According to r²SCAN, rhombohedral Sn2In2AuSb in R-3m, rhombohedral has a calculated band gap of 0.00 eV.